When Ga7HgP4As4 (P1, no. 1) (pair arrangement: intermediate) is calculated with HSE06 (remark: doubtful: it includes the strain energy of another functional's geometry), the pairwise interaction energy ΔE_int (positive = repulsive) is -0.471 eV.

We ran PET-MAD-S 1.6 (machine-learned potential) on Ti8Al7Ge (Immm, no. 71) (short dopant–dopant distance) and found that its pairwise interaction energy ΔE_int (positive = repulsive) is 0.100 eV.

We ran r²SCANh on BiSb11Te12 (C2/m, no. 12) (distant pair) (remark: doubtful: it includes the strain energy of another functional's geometry) and found that its pairwise interaction energy ΔE_int (positive = repulsive) is -0.002 eV.

When Sc2Cu2Hf2AsS7 (P1, no. 1) (short dopant–dopant distance) is calculated with PBEsol (remark: doubtful), the pairwise interaction energy ΔE_int (positive = repulsive) is -0.827 eV.

When Ag3CdBi8S15 (P1, no. 1) (short dopant–dopant distance) is calculated with r²SCAN, the pairwise interaction energy ΔE_int (positive = repulsive) is 0.132 eV.

We ran LDA on Ba3Mn3Zn3Se8S (Cm, no. 8) (distant pair) (remark: not the ground state; doubtful: it includes the strain energy of another functional's geometry) and found that its pairwise interaction energy ΔE_int (positive = repulsive) is -0.182 eV.

We ran r²SCAN+rVV10 on Fe8Co2Ni5Pt (C2/m, no. 12) (distant pair) (remark: doubtful: it includes the strain energy of another functional's geometry) and found that its pairwise interaction energy ΔE_int (positive = repulsive) is -0.018 eV.

When Ta9MoNb2C6 (Cm, no. 8) (short dopant–dopant distance) is calculated with CHGNet 0.3.0 (machine-learned potential), the pairwise interaction energy ΔE_int (positive = repulsive) is 0.019 eV.

We ran MACE-MPA-0 (machine-learned potential) on Mg6La3Zn3AsP8 (P-62m, no. 189) (pair arrangement: intermediate) and found that its pairwise interaction energy ΔE_int (positive = repulsive) is 0.032 eV.

We ran r²SCAN on Zn2Pt16Si9 (P1) (far pair) (remark: doubtful: it includes the strain energy of another functional's geometry) and found that its pairwise interaction energy ΔE_int (positive = repulsive) is 0.236 eV.

When AlGe9Si2 (P1, no. 1) (pair arrangement: intermediate) is calculated with mBEEF (remark: doubtful: it includes the strain energy of another functional's geometry), the pairwise interaction energy ΔE_int (positive = repulsive) is 0.099 eV.

When Ag7HgAl4 (C2/m) (far pair) is calculated with HSE06 (remark: doubtful: it includes the strain energy of another functional's geometry), the pairwise interaction energy ΔE_int (positive = repulsive) is 0.068 eV.

When Ge3Bi10Se2Te21 (P3) (close pair) is calculated with GAM (remark: doubtful: it includes the strain energy of another functional's geometry), the pairwise interaction energy ΔE_int (positive = repulsive) is -0.259 eV.

We ran r²SCAN+D3(BJ)-ATM on Cd9SnSe8 (Cm, no. 8) (pair arrangement: intermediate) (remark: doubtful: it includes the strain energy of another functional's geometry) and found that its pairwise interaction energy ΔE_int (positive = repulsive) is -0.470 eV.

When Y7LuAsP3Te4 (C2/m, no. 12) (distant pair) is calculated with r²SCAN (remark: doubtful: the cell, or its vacuum, may be too small for this result), the pairwise interaction energy ΔE_int (positive = repulsive) is 0.022 eV.

We ran PBEsol on Nb8ReN9 (R3m) (far pair) (remark: doubtful: the cell, or its vacuum, may be too small for this result) and found that its pairwise interaction energy ΔE_int (positive = repulsive) is 0.478 eV.

We ran HSE06 on Fe7PdB4 (Immm, no. 71) (short dopant–dopant distance) (remark: doubtful: it includes the strain energy of another functional's geometry) and found that its pairwise interaction energy ΔE_int (positive = repulsive) is 0.093 eV.

We ran HSE06 on Pb6SbSnS8 (P1, no. 1) (distant pair) (remark: doubtful: it includes the strain energy of another functional's geometry) and found that its pairwise interaction energy ΔE_int (positive = repulsive) is -0.189 eV.

We ran TM on Pt4In7Fe (Amm2, no. 38) (pair arrangement: intermediate) (remark: doubtful: it includes the strain energy of another functional's geometry) and found that its pairwise interaction energy ΔE_int (positive = repulsive) is -0.069 eV.

When Sr6Y3CdAg5 (C2/m, no. 12) (distant pair) is calculated with HSE12s (remark: doubtful: it includes the strain energy of another functional's geometry), the pairwise interaction energy ΔE_int (positive = repulsive) is -0.007 eV.

We ran PBEsol on Pt7SbS8 (P1, no. 1) (pair arrangement: intermediate) and found that its pairwise interaction energy ΔE_int (positive = repulsive) is 0.568 eV.

When Ta3Co6AsP5 (C2/m, no. 12) (short dopant–dopant distance) is calculated with HSE06 (remark: doubtful: it includes the strain energy of another functional's geometry), the pairwise interaction energy ΔE_int (positive = repulsive) is -0.035 eV.

We ran r²SCAN+SOC on Ta9Zn2Pd25 (C2, no. 5) (distant pair) (remark: doubtful: it includes the strain energy of another functional's geometry) and found that its pairwise interaction energy ΔE_int (positive = repulsive) is 0.446 eV.

When Ca4Mg2Pd5AuAs8 (Amm2, no. 38) (short dopant–dopant distance) is calculated with HSE06 (remark: doubtful: it includes the strain energy of another functional's geometry), the pairwise interaction energy ΔE_int (positive = repulsive) is -0.004 eV.

We ran SevenNet-l3i5+D3(BJ) (machine-learned potential) on Hf2ZrTiAsS7 (P1, no. 1) (distant pair) (remark: doubtful) and found that its pairwise interaction energy ΔE_int (positive = repulsive) is -0.369 eV.

When Ba10Sr5O13Br2 (P1, no. 1) (distant pair) is calculated with PET-OMat-S (machine-learned potential), the pairwise interaction energy ΔE_int (positive = repulsive) is 1.085 eV.

When Hf2Ti7MnNb2N12 (Cm, no. 8) (short dopant–dopant distance) is calculated with r²SCAN (remark: doubtful: the reference from which the result counts may be unsound), the pairwise interaction energy ΔE_int (positive = repulsive) is 0.189 eV.

We ran r²SCAN on Pd9PtAl4 (P1) (middle pair) (remark: doubtful: the reference from which the result counts may be unsound) and found that its pairwise interaction energy ΔE_int (positive = repulsive) is -0.005 eV.

When Cr16Si2Al9 (C2/m, no. 12) (short dopant–dopant distance) is calculated with LDA (remark: doubtful: it includes the strain energy of another functional's geometry), the pairwise interaction energy ΔE_int (positive = repulsive) is 0.132 eV.

When Hg3Zn12S3As2Se10 (Cm) (middle pair) is calculated with r²SCAN (remark: doubtful: the reference from which the result counts may be unsound), the pairwise interaction energy ΔE_int (positive = repulsive) is 0.136 eV.

We ran PET-MAD-S 1.6 (machine-learned potential) on Mg9La16Y2 (C2/m, no. 12) (short dopant–dopant distance) and found that its pairwise interaction energy ΔE_int (positive = repulsive) is 0.004 eV.

When Au8CdCu5Zn2 (P-1) (middle pair) is calculated with PBEsol (remark: doubtful), the pairwise interaction energy ΔE_int (positive = repulsive) is -0.155 eV.